First-principles data

Crystal, Space group, System, Theory, Remark, Result
BaAg2VS4, I222, -, mBEEF, -, calculated electronic band gap 0.00 eV
YNi2In, P63/mmc, "neutral nickel-on-indium antisite defect, 32 atoms per supercell, pure elements as reference", r²SCAN, -, E_f 1.06 eV
(10-11)-oriented Ni2AuIn4 surface, R-3m, d_slab = 3.6 Å, HSE06, -, calculated electronic band gap 0.00 eV
monoclinic AlNbO4, C2/m, -, r²SCAN, -, mean atomic volume 11.7 Å³/atom
(110)-oriented Mg4Ag5Bi surface, P4/mmm, d_slab = 7.1 Å, HISS, -, calculated electronic band gap 0.00 eV
ScPdSi, Pnma, "Ge substituting for Si, 1 in 8", r²SCAN+SOC, doubtful: it includes the strain energy of another functional's geometry, substitutional energy 0.11 eV
(11-20)-oriented ordered Ga0.75Al0.25P0.75Sb0.25 surface, R3m, d_slab = 6.0 Å, mBEEF, doubtful: it includes the strain energy of another functional's geometry, γ_surf 0.73 J/m^2
Ba5V5O14, P-3m1, "oxygen-site fluorine (2-fold site), 1 of 14 replaced", LDA, -, density of states N(E) averaged over approximately EF ± 0.4 eV 0.437 states/eV per atom; spin polarization near EF 49.96 %; net μ_spin per cell 6.001 Bohr magnetons; largest local spin magnetic moment μ_spin 1.660 Bohr magnetons
Mg4Rh7As6, Im-3m, "neutral rhodium vacancy (4-fold site), 34 atoms per supercell, pure elements as reference", r²SCAN, -, E_f 1.38 eV
ordered GaP0.875As0.125, R3, "neutral gallium vacancy (site 4 of 4), 32 atoms per supercell, pure elements as reference", PET-OMat-S+D3(BJ) (machine-learned potential), -, E_f 2.61 eV
(010)-oriented Ca3YHf2As6 surface, C2/m, d_slab = 17.8 Å, HSE06, -, calculated electronic band gap 0.00 eV
(100)-oriented CoSi surface, P21/c, d_slab = 7.6 Å, WC, doubtful: it includes the strain energy of another functional's geometry, γ_surf 2.68 J/m^2